Relaxed structures from a DFT study of an O vacancy near the interface of amorphous Al2O3 on monolayer MoS2

They can include metastable forms and reference structures, such as a clean host or a free molecule. Learned potentials proposed many of the starting structures, and made any amorphous part.

A periodic cell (Al120H16Mo32O187S64, charge +1, net moment 1 μB), relaxed in HSE06+D3(BJ):
419
Lattice="12.6898 10.9897 0 -12.6898 10.9897 0 0 0 19.6064" pbc="T T T"
S -4.368 4.5 1.532
S -1.191 4.501 1.521
S 1.977 4.502 1.528
S 5.163 4.489 1.525
S -5.951 7.242 1.548
S 0.399 7.248 1.494
S 3.569 7.235 1.488
S 6.745 7.238 1.528
S -2.786 7.253 1.535
S -7.525 9.984 1.545
S -4.364 9.988 1.547
S 1.995 9.995 1.536
S 5.168 9.995 1.516
S 8.332 9.991 1.529
S 11.475 9.987 1.549
S -9.107 12.735 1.534
S -5.944 12.735 1.538
S 6.741 12.747 1.528
S 9.914 12.741 1.533
S 3.571 12.751 1.537
S -4.356 15.48 1.536
S -1.178 15.485 1.547
S 5.15 15.487 1.542
S -2.777 18.238 1.536
S 0.404 18.229 1.531
S 3.579 18.223 1.543
S 0.379 1.769 1.583
S -10.685 9.978 1.556
S -1.225 9.996 1.553
S -2.775 12.737 1.553
S 0.371 12.758 1.612
S 1.974 15.484 1.573
Mo 1.985 6.344 3.042
Mo 3.584 9.057 3.044
Mo -2.774 3.591 3.066
Mo 0.388 3.604 3.088
Mo 3.574 3.583 3.065
Mo -4.362 6.324 3.076
Mo -1.185 6.333 3.056
Mo 5.15 6.321 3.065
Mo -9.104 9.06 3.083
Mo -5.943 9.074 3.088
Mo -2.782 9.075 3.092
Mo 0.384 9.067 3.052
Mo 6.746 9.076 3.062
Mo 9.906 9.078 3.084
Mo -10.7 11.833 3.069
Mo -7.532 11.822 3.077
Mo -4.367 11.82 3.082
Mo -1.2 11.814 3.103
Mo 1.992 11.832 3.08
Mo 5.156 11.824 3.063
Mo 8.323 11.822 3.064
Mo 11.493 11.819 3.08
Mo -5.946 14.568 3.074
Mo -2.772 14.58 3.083
Mo 0.392 14.589 3.123
Mo 3.572 14.57 3.09
Mo 6.741 14.571 3.076
Mo -4.36 17.313 3.069
Mo -1.186 17.323 3.07
Mo 1.987 17.322 3.084
Mo 5.157 17.31 3.088
Mo 0.383 20.06 3.067
S 0.397 1.76 4.614
S -4.358 4.491 4.614
S -1.197 4.525 4.6
S 1.99 4.522 4.601
S 5.152 4.495 4.606
S -5.942 7.238 4.623
S -2.765 7.234 4.609
S 0.404 7.243 4.592
S 3.566 7.24 4.595
S 6.737 7.242 4.6
S -10.715 9.981 4.571
S -7.53 9.994 4.623
S -4.363 9.992 4.632
S -1.182 9.974 4.624
S 1.985 9.965 4.558
S 5.154 9.986 4.593
S 8.318 9.995 4.613
S 11.498 9.99 4.618
S -9.117 12.744 4.602
S -5.952 12.742 4.62
S -2.786 12.748 4.617
S 0.401 12.734 4.638
S 3.583 12.728 4.609
S 6.74 12.734 4.608
S 9.908 12.748 4.596
S -4.364 15.487 4.616
S -1.201 15.52 4.62
S 1.994 15.501 4.64
S 5.161 15.478 4.626
S -2.776 18.233 4.608
S 0.395 18.239 4.613
S 3.574 18.227 4.628
H -10.726 10.616 6.59
H 2.033 10.588 6.6
H -4.285 6.926 6.798
H -4.333 17.925 6.779
H 8.945 12.714 6.976
H -3.56 12.823 7.009
O -1.19 3.461 7.334
H 3.242 13.281 7.349
O -1.264 14.451 7.322
O 2.285 2.606 7.415
H -9.449 13.287 7.362
O 2.272 13.579 7.385
O 2.301 10.837 7.494
O -10.422 10.868 7.471
O -4.119 6.831 7.742
O -2.066 9.034 7.688
O -1.026 17.529 7.691
O -4.153 17.864 7.724
O -2.104 20.12 7.717
O -0.964 6.464 7.776
O -3.167 12.538 7.835
O 9.41 12.582 7.802
O 4.752 13.014 7.798
O -0.338 0.634 7.852
O 0.799 8.804 7.903
O -0.301 11.567 7.853
O -7.92 13.017 7.863
O 0.754 19.856 7.894
O -6 15.524 8.049
O 6.661 15.53 8.015
Al -1.513 1.981 8.092
Al -0.667 15.837 8.115
O 3.874 15.76 8.115
O 1.087 16.296 8.071
O 3.906 4.743 8.224
Al -0.594 4.776 8.241
O 1.154 5.275 8.185
Al -2.387 7.445 8.23
Al -0.644 9.801 8.245
Al 1.369 12.252 8.246
Al -1.387 12.973 8.172
Al -2.432 18.515 8.191
Al 1.347 1.295 8.267
Al 0.772 18.097 8.302
O 2.736 18.532 8.294
Al -0.664 20.859 8.27
Al 0.802 7.058 8.381
O -8.108 9.875 8.432
O 4.649 9.901 8.378
Al 5.276 14.581 8.419
O 2.783 7.517 8.458
Al -10.177 9.338 8.464
Al 2.521 9.312 8.498
Al -7.377 14.574 8.477
Al 2.232 15.023 8.47
Al 2.262 3.981 8.588
Al -5.538 6.044 8.622
O -7.052 7.106 8.582
O 5.643 7.097 8.616
Al -5.539 17.046 8.629
Al -7.487 11.565 8.723
Al 5.232 11.596 8.699
Al 3.973 17.389 8.766
Al 4.008 6.354 8.902
O -5.803 12 9.143
O 6.88 12.119 9.17
O 0.499 13.702 9.222
O 0.613 2.733 9.316
Al 5.578 8.727 9.316
Al -7.137 8.699 9.356
Al -4.062 12.319 9.37
Al 8.631 12.449 9.429
O -10.312 12.004 9.675
O 2.379 12.072 9.688
O -1.925 1.943 9.83
O -1.109 15.771 9.846
O -2.532 7.106 9.929
O -1.824 12.88 9.923
O -2.585 18.175 9.89
O -1.029 4.682 9.966
O -0.623 9.862 10.031
O 0.21 18.273 9.998
O 0.261 7.248 10.072
O -3.271 10.946 10.143
O -0.608 20.948 10.066
O -5.772 9.313 10.236
O 6.919 9.371 10.213
O -10.506 9.563 10.245
O 2.191 9.634 10.249
O 9.369 11.01 10.167
O 5.281 14.383 10.213
O 2.647 14.725 10.157
O 2.772 3.657 10.261
O -5.075 6.169 10.327
O -7.284 14.378 10.287
O -5.107 17.2 10.346
O -7.783 11.489 10.535
O 4.891 11.491 10.508
O 3.696 17.151 10.521
O -4.572 13.502 10.586
Al 1.744 2.314 10.732
O 3.798 6.074 10.688
Al 1.639 13.355 10.656
O 8.084 13.603 10.667
Al -0.87 14.21 10.664
Al -1.17 17.341 10.735
Al -0.791 3.045 10.771
Al -1.111 6.277 10.799
O 4.681 8.596 10.818
Al -1.454 11.233 10.809
Al 11.114 11.272 10.811
O -8.019 8.553 10.866
Al 0.59 8.803 10.939
Al -9.534 11.012 10.938
Al 3.156 11.096 10.94
Al -6.355 12.837 10.856
Al 6.277 12.935 10.863
Al 0.571 19.784 10.913
Al -4.401 10.029 11.071
Al 8.244 10.099 11.096
Al 4.003 15.443 11.106
Al 4.108 4.275 11.238
Al -3.706 7.076 11.334
Al -3.743 18.132 11.307
O -0.176 1.222 11.443
O 0.132 11.935 11.389
Al 3.452 7.633 11.584
Al 5.67 10.015 11.646
Al 3.41 18.568 11.616
Al -7.003 9.931 11.701
Al -5.852 5.61 11.795
O -3.469 8.771 11.842
O 9.177 8.822 11.843
O 0.53 14.233 11.833
Al -5.849 16.624 11.819
O 0.695 3.263 11.948
O 7.094 11.229 11.948
O -5.549 11.131 11.97
Al -3.777 14.079 11.998
O -2.079 14.502 12.029
O -2.041 3.444 12.126
O -2.422 6.151 12.129
O 1.814 7.971 12.116
O -10.224 12.29 12.126
Al 8.898 14.139 12.104
O -2.465 17.19 12.084
O 1.736 18.892 12.119
O 2.631 12.623 12.167
O -0.136 16.681 12.246
O -0.083 5.672 12.333
O 5.308 15.978 12.298
O -0.641 19.408 12.332
O -0.573 8.391 12.379
O 3.945 10.301 12.432
O 5.347 4.968 12.506
O -8.704 10.265 12.46
O -2.04 10.787 12.498
O 10.595 10.818 12.529
O -6.619 13.255 12.601
O 5.878 13.277 12.615
O -4.892 15.31 12.578
O 2.872 15.385 12.632
O -4.925 6.777 12.746
O 7.708 15.3 12.689
O 7.738 6.819 12.764
O 3.146 4.05 12.858
Al 0.752 12.537 12.908
Al 0.744 1.586 12.958
Al -2.093 9.061 13.034
Al -2.136 20.097 13.044
Al -1.691 4.908 13.142
O -6.434 9.015 13.147
O 6.31 9.111 13.09
Al 1.01 15.429 13.088
Al -1.723 15.926 13.075
Al 0.448 18.148 13.132
Al 1.083 4.45 13.202
Al 0.595 7.145 13.153
O 4.136 7.275 13.244
O -3.817 12.805 13.191
O 8.826 12.813 13.23
O 3.975 18.212 13.318
Al 3.659 5.632 13.643
Al -5.52 12.167 13.601
Al 7.095 12.261 13.6
Al 3.197 13.727 13.615
Al -6.305 14.721 13.623
Al -9.559 11.155 13.695
Al -2.341 12.013 13.689
Al 10.33 12.066 13.714
Al 6.065 14.796 13.684
Al 3.143 10.902 13.823
O 1.405 11.024 13.776
O 1.873 5.928 13.903
O -11.318 11.112 13.899
Al 4.948 8.61 14.028
Al 3.4 16.637 13.985
O -0.704 1.606 14.149
Al -4.599 5.685 14.094
Al -7.884 8.622 14.07
O -0.681 12.528 14.078
O 1.471 13.852 14.129
Al -4.507 16.799 14.115
O 1.548 16.883 14.121
O 1.446 2.933 14.344
O -3.06 4.776 14.32
O -0.509 15.336 14.306
O -3.018 15.864 14.323
O -0.472 4.439 14.436
O -3.173 8.542 14.467
O 9.446 8.601 14.466
O 4.322 14.884 14.47
Al 3.18 3.163 14.574
O 3.74 12.322 14.649
O -8.83 12.499 14.639
O -0.314 7.137 14.733
Al -5.269 9.088 14.695
Al 7.526 9.181 14.691
O -0.622 18.139 14.663
O -5.716 10.867 14.788
O 6.962 10.918 14.773
O -5.791 13.527 14.842
O 6.846 13.593 14.823
O -5.988 16.108 14.754
O 6.526 16.209 14.784
O 3.701 9.595 14.912
O -9.049 9.772 14.879
O -1.007 9.756 14.917
O -1.007 20.758 14.924
O 4.06 4.724 15.096
Al 0.253 10.939 15.082
Al -12.471 10.987 15.177
O -2.936 11.419 15.185
O 9.78 11.438 15.223
O -6.782 8.316 15.428
O 6.033 8.277 15.376
Al -0.08 13.817 15.37
Al -0.159 2.866 15.464
O -4.351 6.552 15.719
Al 0.05 16.637 15.653
O 3.616 16.858 15.783
O -4.265 17.542 15.822
Al -2.574 18.105 15.801
Al -0.106 5.687 15.874
Al -2.767 7.208 15.86
Al -2.858 4.358 16.044
Al -0.186 8.382 16.019
Al -2.645 9.808 15.977
Al 10.039 9.811 16.026
Al -2.738 15.313 16.024
Al -0.168 19.371 15.985
O 1.135 9.587 16.131
O 0.507 12.273 16.241
O -1.87 13.787 16.206
Al 4.383 15.327 16.228
O 1.099 20.64 16.224
O 0.452 1.34 16.348
O -1.929 2.858 16.278
O -1.835 5.748 16.427
O -4.427 9.534 16.36
Al -9.846 9.598 16.417
Al 2.843 9.567 16.433
O 8.246 9.626 16.398
Al -8.541 12.371 16.412
Al 4.072 12.427 16.401
O -1.684 16.657 16.424
O 0.67 15.108 16.466
Al -5.563 16.325 16.486
O 3.31 2.955 16.588
O 0.594 4.18 16.628
Al -5.681 5.48 16.566
Al -5.59 10.915 16.636
Al 7.066 10.999 16.607
Al -5.657 13.619 16.61
Al 6.99 13.722 16.581
O 0.943 17.997 16.594
Al -2.822 12.369 16.66
Al 9.832 12.394 16.693
O -4.414 4.125 16.787
Al 4.551 4.876 16.815
O -1.829 8.362 16.774
O 3.334 13.998 16.807
O -4.31 15.037 16.759
O -1.81 19.341 16.776
O 0.788 6.978 16.923
O -6.912 12.215 16.907
O 5.72 12.242 16.88
Al 5.383 8.042 16.971
O 5.858 15.039 17.035
Al -7.198 8.073 17.105
O 8.138 12.418 17.136
O -6.721 14.936 17.138
Al 2.62 17.631 17.065
O 5.679 6.332 17.153
O 3.529 8.117 17.208
O -9.102 8.188 17.212
O -9.685 11.22 17.198
O 2.98 11.197 17.177
O -4.503 12.343 17.152
O -2.1 10.973 17.438
Al 2.045 3.804 17.467
O 10.566 10.998 17.486
O -6.488 6.63 17.597
O 5.914 9.616 17.649
Al 1.965 14.834 17.605
O 3.016 5.287 17.716
O -6.692 9.718 17.699
Al -11.297 11.833 17.721
Al 1.356 11.813 17.681
Al 2.273 6.93 17.86
H -1.334 10.823 18.019
H 11.334 10.884 18.071
O 2.62 16.306 18.165
H -7.14 10.136 18.437
H 5.521 9.968 18.454
O 1.692 2.442 18.565
O 0.331 10.808 18.618
O 1.517 13.381 18.557
O -12.332 10.912 18.727
H 0.629 10.148 19.24
H 0.635 21.125 19.207
H 1.161 2.503 19.376
H 0.991 13.39 19.374

A periodic cell (Al120H16Mo32O187S64), relaxed in HSE06+D3(BJ):
419
Lattice="12.6898 10.9897 0 -12.6898 10.9897 0 0 0 19.6064" pbc="T T T"
S -1.19 4.492 1.546
S 0.396 7.24 1.535
S 3.579 7.231 1.548
S -9.115 12.733 1.55
S 0.398 18.224 1.543
S 0.369 1.756 1.61
S -4.37 4.491 1.552
S 1.975 4.492 1.56
S 5.155 4.489 1.551
S -5.954 7.235 1.562
S -2.789 7.247 1.551
S 6.74 7.236 1.56
S -10.69 9.973 1.568
S -7.53 9.979 1.557
S -4.367 9.984 1.558
S -1.221 9.988 1.567
S 1.999 9.98 1.567
S 5.161 9.983 1.556
S 8.323 9.983 1.558
S 11.47 9.984 1.568
S -5.95 12.733 1.553
S -2.78 12.734 1.563
S 3.573 12.738 1.558
S 6.737 12.735 1.555
S 9.907 12.732 1.559
S 0.373 12.751 1.619
S -4.364 15.48 1.553
S -1.184 15.48 1.558
S 1.972 15.475 1.583
S 5.148 15.478 1.559
S -2.786 18.235 1.555
S 3.575 18.216 1.555
Mo -2.778 3.584 3.089
Mo 0.388 3.594 3.113
Mo 3.568 3.573 3.09
Mo -4.366 6.319 3.091
Mo -1.191 6.328 3.074
Mo 1.983 6.328 3.082
Mo 5.153 6.313 3.095
Mo -9.108 9.054 3.095
Mo -5.947 9.069 3.1
Mo -2.786 9.072 3.105
Mo 0.38 9.065 3.078
Mo 3.582 9.055 3.092
Mo 6.743 9.069 3.099
Mo 9.904 9.072 3.106
Mo -10.704 11.824 3.087
Mo -7.536 11.816 3.09
Mo -4.371 11.815 3.095
Mo -1.203 11.81 3.111
Mo 1.987 11.823 3.094
Mo 5.154 11.817 3.094
Mo 8.318 11.816 3.094
Mo 11.485 11.81 3.107
Mo -5.952 14.564 3.094
Mo -2.777 14.574 3.096
Mo 0.388 14.582 3.132
Mo 3.567 14.563 3.106
Mo 6.737 14.564 3.097
Mo -4.365 17.308 3.092
Mo -1.191 17.317 3.082
Mo 1.983 17.315 3.094
Mo 5.152 17.303 3.102
Mo 0.38 20.053 3.082
S 0.394 1.747 4.637
S -4.362 4.489 4.633
S -1.2 4.521 4.619
S 1.987 4.506 4.632
S 5.151 4.482 4.633
S -5.948 7.234 4.636
S -2.772 7.234 4.624
S 0.394 7.238 4.617
S 3.567 7.229 4.632
S 6.74 7.233 4.634
S -10.717 9.971 4.587
S -7.534 9.987 4.635
S -4.368 9.989 4.644
S -1.19 9.976 4.639
S 1.973 9.966 4.587
S 5.155 9.985 4.634
S 8.321 9.989 4.644
S 11.498 9.979 4.639
S -9.118 12.73 4.619
S -5.955 12.733 4.633
S -2.788 12.741 4.629
S 0.394 12.73 4.647
S 3.573 12.725 4.628
S 6.736 12.733 4.636
S 9.903 12.743 4.625
S -4.366 15.478 4.635
S -1.204 15.513 4.63
S 5.154 15.473 4.642
S -2.775 18.225 4.627
S 0.392 18.23 4.625
S 3.569 18.22 4.64
S 1.988 15.496 4.651
H -10.712 10.617 6.603
H 1.975 10.617 6.597
H -4.338 6.967 6.779
H -4.349 17.953 6.787
H -3.638 12.956 7.079
H 9.063 12.954 7.065
O -1.276 3.491 7.329
H -9.465 13.298 7.341
H 3.221 13.3 7.33
O -1.288 14.482 7.33
O 2.259 2.611 7.379
O 2.256 13.604 7.37
O -10.408 10.879 7.481
O 2.278 10.881 7.474
O -1.018 6.552 7.698
O -4.157 6.875 7.722
O -2.113 9.116 7.664
O -1.024 17.541 7.699
O -4.164 17.861 7.728
O -2.116 20.104 7.67
O -0.329 0.624 7.843
O -0.334 11.615 7.839
O -7.96 13.015 7.799
O 4.733 13.017 7.78
O 0.766 8.87 7.868
O -3.23 12.623 7.879
O 9.468 12.621 7.867
O 0.763 19.86 7.87
O -6.05 15.537 8.021
O 6.642 15.545 8.01
O 3.86 4.77 8.127
Al -0.66 4.866 8.128
O 1.093 5.321 8.074
O 3.862 15.765 8.117
Al -0.666 15.853 8.129
O 1.087 16.312 8.068
Al 1.35 1.295 8.248
Al -1.428 2.013 8.171
Al -2.434 7.525 8.194
Al -0.675 9.853 8.229
Al 1.345 12.287 8.238
Al -1.431 13.005 8.175
Al -2.44 18.512 8.196
Al -0.676 20.841 8.232
Al 0.786 7.12 8.311
O 2.74 7.554 8.335
Al 0.778 18.109 8.308
O 2.739 18.546 8.326
O -8.126 9.885 8.44
O 4.559 9.884 8.427
Al -7.434 14.58 8.428
Al 5.258 14.583 8.408
Al 2.211 4.032 8.498
Al -10.169 9.353 8.485
Al 2.521 9.355 8.481
Al 2.212 15.027 8.482
Al -5.56 6.064 8.613
O -7.066 7.125 8.592
O 5.619 7.12 8.593
Al -5.565 17.048 8.623
Al -7.518 11.591 8.713
Al 5.172 11.591 8.693
Al 3.965 6.393 8.789
Al 3.967 17.39 8.778
O -5.851 12.058 9.142
O 6.842 12.058 9.122
O 0.52 2.751 9.224
O 0.509 13.739 9.213
Al -7.159 8.717 9.377
Al 5.521 8.715 9.369
Al -4.133 12.384 9.414
Al 8.561 12.38 9.399
O -10.322 12.076 9.683
O 2.364 12.083 9.673
O -1.804 1.914 9.927
O -1.097 4.806 9.857
O -2.567 7.195 9.896
O -1.811 12.904 9.931
O -1.104 15.795 9.858
O -2.575 18.176 9.897
O 0.249 7.295 10.009
O -0.651 9.894 10.013
O 0.243 18.281 10.008
O -0.649 20.882 10.015
O 2.649 3.741 10.18
O 6.884 9.345 10.23
O -10.522 9.633 10.247
O 2.165 9.644 10.24
O -3.318 11.017 10.173
O 9.375 11.015 10.159
O -7.417 14.367 10.218
O 5.271 14.365 10.197
O 2.643 14.732 10.164
O -5.076 6.182 10.311
O -5.801 9.347 10.25
O -5.089 17.161 10.323
O 3.722 6.138 10.544
O -7.821 11.518 10.518
O 4.871 11.524 10.495
O 3.713 17.136 10.532
O -4.652 13.551 10.65
O 8.044 13.555 10.627
Al 1.637 2.369 10.672
Al -0.876 3.249 10.676
Al -1.143 6.379 10.748
Al 1.626 13.363 10.657
Al -0.891 14.24 10.681
Al -1.46 11.267 10.812
Al 11.234 11.268 10.809
Al -1.15 17.366 10.752
O -8.031 8.55 10.893
O 4.648 8.556 10.886
Al 0.593 8.831 10.906
Al 3.14 11.12 10.943
Al -6.468 12.903 10.882
Al 6.228 12.9 10.853
Al 0.588 19.814 10.909
Al -9.552 11.113 10.958
Al 4.013 4.431 11.139
Al -4.452 10.094 11.091
Al 8.237 10.087 11.068
Al 4.012 15.425 11.109
Al -3.734 7.127 11.313
Al -3.745 18.107 11.313
O 0.152 0.936 11.394
O 0.151 11.927 11.389
Al 3.438 7.534 11.646
Al 3.43 18.534 11.638
Al -7.049 9.949 11.735
Al 5.641 9.951 11.724
O 0.52 3.24 11.846
Al -5.831 5.598 11.782
O -3.511 8.82 11.833
O 9.173 8.815 11.815
O 0.513 14.232 11.837
Al -5.837 16.577 11.801
O -2.106 3.516 12.018
O -5.624 11.173 11.991
O 7.074 11.167 11.969
O -2.113 14.501 12.029
O -2.427 6.216 12.097
O 1.777 7.915 12.132
O 2.622 12.647 12.145
Al -3.831 14.102 12.075
Al 8.869 14.101 12.053
O -2.436 17.201 12.102
O 1.768 18.902 12.134
O -0.101 5.686 12.248
O -10.07 12.639 12.162
O -0.112 16.676 12.248
O 5.335 4.95 12.316
O -0.617 8.413 12.314
O 5.34 15.945 12.281
O -0.625 19.395 12.316
O -8.773 10.319 12.416
O 3.925 10.347 12.405
O -2.035 10.82 12.496
O 10.654 10.814 12.488
O -6.811 13.272 12.641
O 5.902 13.262 12.61
O 2.89 15.362 12.639
O -4.955 4.304 12.665
O 2.904 4.362 12.668
O -4.924 6.78 12.731
O 7.763 6.781 12.735
O -4.958 15.293 12.685
Al 0.775 1.535 12.919
Al 0.765 12.53 12.912
Al -2.125 9.102 13.004
Al -2.14 20.086 12.989
Al 1.036 4.422 13.097
Al -1.714 4.921 13.076
Al 0.475 7.157 13.117
Al 1.017 15.415 13.095
Al -1.722 15.91 13.085
Al 0.468 18.142 13.126
O -6.458 9.023 13.169
O 6.232 9.029 13.152
O -3.848 12.782 13.209
O 8.853 12.78 13.184
O 4.035 7.128 13.32
O 4.026 18.115 13.315
Al -5.592 12.24 13.618
Al 7.115 12.233 13.593
Al 3.215 13.697 13.611
Al -2.349 12.03 13.704
Al 10.345 12.024 13.695
Al -9.467 13.712 13.65
Al -6.608 14.81 13.726
Al 6.11 14.793 13.671
Al 3.166 10.841 13.847
O -11.263 11.014 13.793
O 1.429 11.021 13.781
Al -9.528 10.827 13.855
Al 3.402 16.577 14.002
O -0.67 1.537 14.083
O 1.488 2.845 14.149
Al 3.431 5.6 14.083
Al -4.547 5.705 14.083
O 1.576 5.869 14.139
Al -7.757 8.401 14.141
Al 4.944 8.406 14.139
O -0.671 12.533 14.082
O 1.491 13.842 14.131
Al -4.541 16.699 14.089
O 1.572 16.865 14.128
O -0.484 4.337 14.301
O -3.021 4.778 14.288
O -0.486 15.328 14.302
O -3.022 15.763 14.301
O 9.481 8.66 14.435
O -3.188 8.636 14.45
O 4.363 14.862 14.464
O 4.314 3.936 14.573
O -8.901 12.271 14.627
O 3.758 12.289 14.645
O -0.575 7.143 14.651
Al -5.177 9.139 14.737
Al 7.532 9.146 14.719
O -0.592 18.125 14.66
O -5.709 10.896 14.788
O 6.988 10.901 14.769
O -5.811 13.594 14.823
O 6.907 13.596 14.798
O -6.092 16.239 14.786
O 6.588 16.225 14.784
O -9.008 9.494 14.912
O 3.699 9.52 14.898
O -0.946 9.746 14.919
O -0.954 20.737 14.925
Al -12.407 10.94 15.105
Al 0.286 10.943 15.095
O -2.883 11.409 15.208
O 9.803 11.416 15.2
Al -0.092 2.816 15.374
Al -0.085 13.813 15.38
O -6.637 8.237 15.47
O 6.082 8.247 15.453
Al 0.07 5.631 15.641
O -4.184 6.548 15.688
Al -2.527 7.125 15.727
Al 0.071 16.619 15.656
O -4.177 17.535 15.696
Al -2.522 18.094 15.747
O 3.657 16.83 15.797
Al -2.753 4.341 16.012
Al -0.115 8.362 15.974
Al -2.617 9.787 16.006
Al 10.062 9.788 15.996
Al -2.774 15.328 16.03
Al -0.134 19.358 15.979
O -1.867 2.81 16.216
O 1.185 9.61 16.187
O 0.531 12.275 16.25
O -1.874 13.801 16.224
Al 4.458 15.307 16.223
O 1.171 20.601 16.193
O 0.536 1.288 16.258
Al 4.303 4.397 16.422
O -1.656 5.666 16.377
O -4.406 9.608 16.402
O 8.278 9.621 16.399
Al -8.551 12.366 16.372
Al 4.114 12.419 16.389
O -1.657 16.639 16.398
O 0.671 4.105 16.485
Al -9.787 9.497 16.484
Al 2.921 9.526 16.47
O 0.7 15.093 16.467
Al -5.56 5.494 16.562
O 1.03 6.962 16.577
Al -5.576 10.996 16.627
Al 7.103 11.004 16.607
Al -5.672 13.732 16.582
Al 7.055 13.732 16.558
Al -5.595 16.471 16.556
O 0.987 17.98 16.599
Al 2.787 6.582 16.712
Al -2.818 12.375 16.669
Al 9.876 12.374 16.664
O -4.322 4.12 16.759
O -1.757 8.331 16.754
O -9.336 13.87 16.78
O 3.391 13.994 16.803
O -4.352 15.106 16.77
O -1.777 19.323 16.755
O -6.913 12.268 16.882
O 5.768 12.292 16.852
O -6.801 15.067 17.024
O 5.942 15.064 17.026
Al 5.623 8.072 17.132
O -4.504 12.424 17.128
O 8.188 12.422 17.121
Al 2.657 17.586 17.09
Al -7.085 8.059 17.158
O 3.703 8.106 17.194
O -9.639 11.146 17.186
O 3.042 11.18 17.185
O -9.022 8.115 17.29
Al 2.006 3.735 17.52
O -2.097 10.979 17.473
O 10.597 10.981 17.466
O -6.331 6.635 17.639
O 6.341 6.636 17.63
Al 2.002 14.801 17.595
O 3.018 5.151 17.731
O -6.693 9.754 17.679
O 5.99 9.771 17.663
Al -11.273 11.761 17.666
Al 1.395 11.767 17.668
H -1.322 10.857 18.046
H 11.373 10.857 18.037
O 2.636 16.269 18.191
H -7.203 10.191 18.364
H 5.496 10.196 18.366
O 1.567 13.342 18.547
O 1.563 2.357 18.561
O -12.31 10.844 18.685
O 0.375 10.836 18.691
H 0.601 9.982 19.051
H 0.615 21.014 19.109
H 0.989 2.369 19.344
H 1.041 13.352 19.362
